| Compound | Space group | Case | Functional | Mean outward shift of the defect site's first shell of neighbours [Å] | Largest shift of a host atom [Å] |
|---|---|---|---|---|---|
| Ti4CdAlC2 | No. 187 | neutral antisite Al on the Cd sublattice (AlCd), 32-atom cell | GGA-PBEsol | -0.016 | 0.035 |
| SiGe | No. 26 | neutral Si vacancy (VSi) (next to 2 Ge and 2 Si), 24-atom cell | GGA-PBE | -0.501 | 1.800 |
| LaRu3C2 | No. 191 | neutral antisite Ru on the La sublattice (RuLa), 36-atom cell | GGA-PBE | -0.053 | 0.219 |
| GaAl4P5 | No. 44 | neutral Al vacancy (VAl) (site 1 of 2), 30-atom cell | GGA-PBEsol | -0.147 | 0.184 |
| Al4SnO8 | No. 12 | neutral O vacancy (VO) (next to 3 Al), 26-atom cell | GGA-PBEsol | -0.071 | 0.148 |
| BeGeAs2 | No. 156 | neutral Be vacancy (VBe), 36-atom cell | GGA-PBEsol | -0.076 | 0.257 |
| InScS3 | P63/mmc | neutral S vacancy (4-fold site), 30-atom cell | GGA-PBE | 0.430 | 0.435 |
| CdZn2O3 | No. 36 | neutral Cd vacancy (VCd), 24-atom cell | r²SCAN | 0.118 | 0.414 |
| alpha-NbPd3 | - | neutral Pd vacancy (VPd) (site 1 of 2), 36-atom cell | GGA-PBEsol | -0.041 | 0.045 |
| LaAlSi | No. 109 | neutral Al vacancy (VAl), 30-atom cell | GGA-PBE | -0.026 | 0.072 |
| HfTaC2 | P4/mmm | neutral C vacancy (next to 2 Hf and 4 Ta), 32-atom cell | GGA-PBEsol | 0.101 | 0.131 |
| CaCH2O3Cl | C2/m | neutral Cl vacancy, 32-atom cell | GGA-PBEsol | 0.158 | 0.251 |
| ScGaN2 | No. 59 | neutral Ga vacancy (VGa), 32-atom cell | GGA-PBE | 0.118 | 0.180 |
| rock salt hafnium(III) nitride | - | neutral N vacancy (VN), 32-atom cell | r²SCAN | -0.040 | 0.043 |
| SnSi7C6Ge2 | Pm | neutral C vacancy (site 5 of 6), 32-atom cell | r²SCAN | -0.266 | 1.341 |
| ZnSnAs2 | R3m | neutral Zn vacancy, 28-atom cell | r²SCAN | -0.177 | 0.181 |
| YSc3Al2N6 | No. 156 | neutral Y vacancy (VY), 48-atom cell | r²SCAN | 0.090 | 0.107 |
| GeBi3SbTe7 | P3m1 | neutral Te vacancy (site 3 of 7), 36-atom cell | rev-vdW-DF2 | -0.232 | 0.246 |
| BST 50/50 | No. 99 | neutral O vacancy (VO) (site 1 of 4), 30-atom cell | GGA-PBE | 0.133 | 0.166 |
| CdZnSeTe | No. 160 | neutral Te vacancy (VTe), 28-atom cell | GGA-PBE | -0.102 | 1.442 |
| Ta2NbC3 | No. 187 | neutral Ta vacancy (VTa) (site 1 of 3), 36-atom cell | r²SCAN | 0.082 | 0.124 |
| In3P2Sb | No. 119 | neutral P vacancy (VP), 30-atom cell | GGA-PBEsol | -0.342 | 0.718 |
| Ta3NbTi2C6 | No. 6 | neutral Ta vacancy (VTa) (site 1 of 3), 24-atom cell | GGA-PBE | 0.047 | 0.064 |
| Hf3CN2 | No. 12 | neutral C vacancy (VC), 30-atom cell | r²SCAN | 0.068 | 0.084 |